Simulation summary

RPBE on rescaled r2SCAN geometries run on cubic copper in Fm-3m, #225, Mn-S complex formed by replacing two Cu atoms with one Mn and one S, 108-site cell, d_pair = 2.50 Å, site-to-site distance 2.53 Å, 4 host neighbors in common (remark: the same calculation in r2SCAN missed its lab check on indium's pairs in Cu and Ag) finished: binding energy (positive if they attract) = 0.114 eV
LC-ωPBE-D3(BJ)/SMD//B3LYP-D4 run on aqueous cleavage of the B-O bond of B(OH)F-OSi(OH)3 (a cluster model of borosilicate glass) by OH⁻ with N(CH3)4⁺, with 3 extra waters treated explicitly, 1 mol L⁻¹ preassembled etchant, via an associative path other than the lowest path identified (remark: this method missed its lab check) finished: Gibbs energy barrier at 25 °C (largest rise from the reactants or any minimum reached first) = 72.1 kJ/mol
PBE0-D3(BJ)//ωB97X-D3(BJ) run on reaction of Sn(OH)3Cl with H2O to form Sn(OH)4 and HCl in the gas phase finished: reaction enthalpy at 298 K = 60.9 kJ/mol
r2SCAN+rVV10 run on Mg diffusion along the coincidence interface of Cu(111) with two sheets of graphene, 12:13 coincidence cell, 16.1° rotation, graphene strained -1.5% and -1.5% (remark: the same calculation in r2SCAN missed its lab check; an idealized interface) finished: migration barrier of the pair of substitutional Mg and a vacancy on Cu sites (along [-101]) = 0.68 eV, migration barrier of the pair of substitutional Mg and a vacancy on Cu sites (along [1-21]) = 0.68 eV, migration barrier of the Mg interstitial or interstitialcy (along [-101]) = 0.24 eV, migration barrier of the Mg interstitial or interstitialcy (along [1-21]) = 0.24 eV
B3LYP-D4/C-PCM run on first transition state in the aqueous cleavage of the Si-Sb bond of Si(OH)3-SbH2 (a cluster model of antimony-doped silicon) by HF2⁻, 3 further explicit waters, etchant at 1 mol/L, associative path; at this point: Si-F forms finished: Si-Sb distance (bond to the leaving group) = 2.590 Å, magnitude of the imaginary frequency = 142 cm-1, Si-F distance (forming bond) = 2.296 Å, angle between the forming bond and the bond to the leaving group = 78 degrees
TASK run on Ga3≡N• dangling bond near the HfO2/GaN(0001) interface, HfO2/GaN interface 2, nitrogen-polar (000-1) orientation of the GaN, 1.3 Å into the GaN (remark: one site in one model; the same calculation in HSE06 failed its lab check on Si and SiC) finished: transition level above valence band of GaN (0/-1) = 0.57 eV
PBEsol on HSE06 geometries run on 4H-SiC in P63mc, vanadium (V, which isn't a vacancy) on Si's site next to a vacancy of Si, 4H polytype, charge -1, spin 1, on the hexagonal site of Si and the quasi-cubic site of Si, about Cs symmetry, nucleus: V with 4 C at 1.77 to 2.01 Å, part of the defect, 3.1 Å from the atom with the most spin (remark: transition-metal guests' couplings missed their lab check; the orbital term is left out, and may be large) finished: isotropic ⁵¹V hyperfine coupling a = -0.15 MHz, axial ⁵¹V hyperfine coupling b (A∥ = a + 2b) = 0.76 MHz
r2SCAN run on amorphous indium zinc oxide with an atomic In:Zn ratio of 1:1, O atom (bonded to 4 Zn; 2.88 Å from the defect) at an O vacancy holding two H (charge 0; as two H on metals; the missing O was bonded to 3 In; nearest metals In at 1.9 Å, In at 2.3 Å, In at 2.4 Å, Zn at 3.2 Å and Zn at 3.3 Å) (remark: such values missed their lab check; a learned potential made the glass; includes a lasting rearrangement of the glass) finished: quadrupole coupling C_Q of ¹⁷O = 2.94 MHz, field-gradient asymmetry η = 0.47
harmonic transition-state theory on optB88-vdW//rev-vdW-DF2 run on elementary step AlH(CH3)2* → Al(CH3)2* + H* on the Al termination of Al3Ti(110) at 10.0 nm⁻² Cl precoverage, slab area 1.4 × 10⁻¹⁴ cm² per cell (remark: the same calculation in rev-vdW-DF2 missed its lab check on clean surfaces' barriers; the surface itself rearranges; an adsorbed state may be short-lived; the layer has a lower arrangement that the search missed; the barrier may be far too high, as the path may not begin at the reactant's lowest pose; the saddle has no imaginary mode on a rigid slab; may include a further rebuilding of the surface) finished: log10 of the forward rate constant in s⁻¹ (200 °C) = 7.9, log10 of the forward rate constant in s⁻¹ (300 °C) = 8.6, log10 of the forward rate constant in s⁻¹ (400 °C) = 9.1
HSE06 (partly with r2SCAN force constants) + T-matrix and Boltzmann transport run on rhombohedral indium gallium zinc oxide in R3m, #160, beryllium-on-gallium substitution (Be_Ga), orientationally averaged, ordered configuration, +1 charge state, without scattering by free carriers (remark: the same calculation in r2SCAN missed its lab check on dopants that give free carriers; the defect's scattering is probably a little low; the real, disordered material conducts heat much less well) finished: threshold defect concentration (lowering the lattice thermal conductivity at 300 K by 10%) = 2.4e+19 cm⁻³, threshold defect concentration (lowering the lattice thermal conductivity at 300 K by 50%) = 5.9e+20 cm⁻³
harmonic transition-state theory on optB88-vdW//rev-vdW-DF2 run on elementary step WO2Cl2* → WO2Cl* + Cl* on the Si termination of tetragonal WSi2(112) at 18.5 nm⁻² W precoverage, slab area 1.24 × 10⁻¹⁴ cm² per cell (remark: the same calculation in rev-vdW-DF2 missed its lab check on clean surfaces' barriers; the surface itself rearranges; the layer is metastable; may be too fast, as any rise to the separated fragments isn't counted) finished: log10 of the reaction probability per collision from the gas (300 °C) = 0.0
r2SCAN+rVV10 run on amorphous SiO2 surface carrying 4.1 × 10¹⁴ OH/cm², band of the antisymmetric Mo-Cl stretch of Cl bonded to Mo (one mode per cell) at the reacting site before the step O-H* + (O)2MoCl3* → (O)3MoCl2* + HCl (earlier: MoCl5 binds at O-H and loses Cl as HCl, then the grafted group loses Cl as HCl to another O-H), computational cell 1.5 nm² in area (remark: such values missed their lab check in r2SCAN+rVV10; one small patch, and a learned potential made the glass; noisy force constants; less sure, as it couples to atoms that were held) finished: harmonic wavenumber = 356 cm-1, harmonic wavenumber with D in place of H = 348 cm-1
HISS + one-dimensional multiphonon theory with HSE06 coupling run on rutile (titanium dioxide), osmium-on-titanium substitution (Os_Ti), spin magnetic moments of 2 and 3 μB in charge states +2 and +1, respectively (remark: the carrier changes its orbital on the way; depends on the cell's size; the host also self-traps holes; from an extrapolated curve; depends on where the coupling is taken; such values missed their lab check badly, and real capture can be far faster) finished: direct multiphonon capture cross-section at 300 K (hole capture at charge +1) = 1.2e-17 cm²
r2SCAN run on interstitial Ir in amorphous AlN, net charge -1, mean of per-cell minimum-energy sites (remark: this method missed its lab check; a learned potential made the glass) finished: distance from Ir to its nearest atom = 2.12 Å
ωB97M-V//ωB97X-D3(BJ) run on gas-phase ion-pair formation e⁻ + HfI(NMe2)2 → HfI(NMe2)⁻ + NMe2⁺ (rearranged) + e⁻ (remark: not checked against measurements) finished: thermochemical threshold energy at 0 K = 8.88 eV
r2SCAN with HSE06 band edges run on orthorhombic ZnMgO2 in Pmc21, #26, iridium-on-zinc substitution (Ir_Zn), ordered alloy, under the most favorable growth conditions for the defect, Δμ_Ir = 0 eV and Δμ_Zn = -1.86 eV relative to the elemental phases (remark: the host itself is unstable; the chemical potentials are unsure; an unsure finite-size correction; not checked against measurements) finished: formation energy with Fermi level at valence band top (charge +3) = -1.34 eV
PBEsol run on amorphous Ta48N12O40, melt-quenched (remark: not fully relaxed; a learned potential made the glass) finished: density = 11.8 g/cm³
r2SCAN run on nitrogen vacancy near the Al2SiO5/GaN(0001) interface, 4.1-Å depth in GaN relative to interface 1, (0001) (Ga-polar) GaN face adjoining Al2SiO5, bonded to 4 Ga atoms (remark: one site in one model; one charge is only metastable; the same calculation in HSE06 missed its lab check) finished: transition level above valence band of GaN (+3/+2) = -0.13 eV, transition level above valence band of GaN (+3/+1) = -0.13 eV, transition level above valence band of GaN (+2/+1) = -0.14 eV, transition level above valence band of GaN (0/-1) = 2.48 eV
r2SCAN run on F at the (21-31) twin boundary in hcp Ru, substituting on the most open Ru site, one solute atom per 0.93 nm² (remark: this method missed its lab check) finished: segregation energy from a substitutional site in bulk Ru (negative if bound) = -2.05 eV
LAK on r2SCAN geometries run on amorphous gallium zinc oxide with an atomic Ga:Zn ratio of 1:5, O atom (bonded to 1 Ga and 2 Zn; 2.79 Å from the defect) at an O vacancy holding one H (charge -1; as H on metal; the missing O was bonded to 4 Zn; nearest metals Zn at 1.6 Å, Zn at 1.8 Å, Zn at 1.8 Å, Zn at 2.5 Å and Zn at 3.4 Å) (remark: such values missed their lab check; a learned potential made the glass; metals trap two of the electrons, and in HSE06 such forms are almost never as stable as charge +1) finished: quadrupole coupling C_Q of ¹⁷O = 4.45 MHz
DD-RSH-CAM run on monoclinic Al7BN8 in Cm, #8, interstitial titanium (Ti_i), ordered phase of the alloy finished: distance from the Ti atom to its nearest neighbour, N (charge +4) = 1.76 Å, distance from the Ti atom to its nearest neighbour, B (charge 0) = 1.91 Å, distance from the Ti atom to its nearest neighbour, B (charge -2) = 1.87 Å
PBE0-D3(BJ) on r2SCAN+rVV10 geometries run on amorphous-phase As2Se3, reaction As-As + H2 → As-H + H-As of one molecule with one As-As bond, at one 2.54 Å bond picked for a low product, with the attacked As bonded to 2 Se and 1 As, and the leaving As to 2 Se and 1 As at angles of 84° and 114° to the bond (remark: not checked against measurements; a learned potential made the glass) finished: energy of the molecule beside the bond before it reacts (relative to the free gas and the empty glass) = 0.00 eV
HSE06 run on near-interface V_O in a HfO2/SiO2/Si(001) heterostructure, 1.7 Å inside a-SiO2, from interface 3, the second interface of SiO2 with HfO2, at a 2-fold Si-coordinated site (remark: one site in one model) finished: net spin moment (charge state +1) = 1 μB, shortest distance across the vacancy, Si-Si (charge state +1) = 3.84 Å, largest Hirshfeld spin of one atom, on Si (charge state +1) = 0.62 μB
RPBE on rescaled r2SCAN geometries run on cubic nickel disilicide in Fm-3m, #225, bound C–vacancy pair, with the vacancy on the Ni site,, C coordinated by 4 Si (remark: not checked against measurements) finished: binding energy of interstitial C to the vacancy (positive if they attract, without zero-point energy) = 1.42 eV, binding energy of interstitial C to the vacancy (positive if they attract, with zero-point energy from r2SCAN) = 1.43 eV
r2SCAN+rVV10 run on hydroxyl-terminated hexagonal La2O3(0001) with a surface OH density of 10.0 nm⁻², N atom (in C9H24N3Zr; bonded to 2 C and Zr; accepting an H bond from O; one of 3 alike) of the adsorbed product of the step O-H* + Zr(NEtMe)4 → O-Zr(NEtMe)3* + HNEtMe, θ = 0.83 nm⁻² (remark: one of several forms of this termination; the surface is metastable, as it has a lower form; the product may have lower forms) finished: shortest bond length N-C = 1.45 Å, longest bond length N-C = 1.46 Å, bond length N-Zr = 2.13 Å, hydrogen-bond length from H to its acceptor (accepted from O) = 2.04 Å, height above the adsorbate-free surface's top heavy atom = 2.4 Å
harmonic transition-state theory on r2SCAN+rVV10//rev-vdW-DF2 run on the reaction Al(CH3CH(CH2)CH3)2(EtCp)* → Al(CH3CH(CH2)CH3)2* + (EtCp)* on Al-terminated NiAl(100) (remark: the same calculation in rev-vdW-DF2 missed its lab check on barriers; a bond is so stretched that an adsorbate may be little more than its pieces; an adsorbate's ring lies on the surface, and has nearly left its metal; the path may not begin at the reactant's pose; further bonds break past the saddle) finished: log10 of the forward rate constant in s⁻¹ (200 °C) = 6.6, log10 of the forward rate constant in s⁻¹ (300 °C) = 7.7, log10 of the forward rate constant in s⁻¹ (400 °C) = 8.5
r2SCAN run on diffusion of the pair of substitutional S and a vacancy on Ru sites along the Σ9 (221)[1-10] symmetric tilt grain boundary in CsCl-type RuAl (remark: not checked against measurements; the defect's lowest form includes an antisite, and might come apart) finished: segregation energy from the same defect in bulk RuAl (negative if bound) = -1.89 eV
HSE06 run on hafnon (hafnium silicate), phosphorus-lanthanum pair (P_Si–La_Hf), charge -1, spin 1/2, about C1 symmetry, nucleus: O with 1 P at 1.67 Å and 2 Hf at 2.07 to 2.21 Å, 1.67 Å from the atom with the most spin (remark: this charge is never the stable one) finished: principal ¹⁷O hyperfine value (smallest in size) = -108 MHz, principal ¹⁷O hyperfine value (middle in size) = -110 MHz, principal ¹⁷O hyperfine value (largest in size) = -189 MHz, core-polarization part of the isotropic ¹⁷O hyperfine coupling = 19.9 MHz
ωB97M-V/SMD//B3LYP-D4 run on Si–Si bond-breaking reaction of NH4⁺/F⁻ with SiH(OH)2-SiH3, a cluster model for silicon, in water, associative mechanism, 3 additional explicit waters, preformed etchant complex at 1 mol/L (remark: this method missed its lab check) finished: Gibbs energy of the reactant complex relative to the separated reactants (25 °C) = 11.0 kJ/mol, Gibbs energy of the first transition state relative to the separated reactants (Si-F forms, 25 °C) = 34.8 kJ/mol, Gibbs energy of the first intermediate relative to the separated reactants (adduct, 25 °C) = 22.9 kJ/mol, Gibbs energy of the second transition state relative to the separated reactants (Si-Si breaks, 25 °C) = 45.6 kJ/mol, Gibbs energy of the second intermediate relative to the separated reactants (with the bond broken and a new group on the center, 25 °C) = 24.7 kJ/mol, Gibbs energy of the product complex relative to the separated reactants (25 °C) = -92.3 kJ/mol
r2SCAN run on amorphous In-Ga-Zn oxide (In:Ga:Zn = 1:2:1), Zn atom (bonded to 4 O at 1.93 to 2.04 Å) (the lower in coupling of 2 such), defect-free, quenched sample 5 (remark: such values missed their lab check; a learned potential made the glass) finished: quadrupole coupling C_Q of ⁶⁷Zn = 12.8 MHz, field-gradient asymmetry η = 0.70
PBEsol on HSE06 geometries run on diamond (carbon), sulfur-sulfur pair (S_C–S_C), Q = -1, S = 1/2, point group ~Cs finished: net spin on all the C atoms = 0.73 electrons, net spin on all the S atoms = 0.27 electrons
PW6B95-D3(BJ)//ωB97X-D3(BJ) run on gas-phase ligand-exchange reaction WH2(O)Cl2 + SiH4 → WH3(O)Cl + SiH3Cl (remark: not checked against measurements) finished: reaction enthalpy at 298 K = 19.3 kJ/mol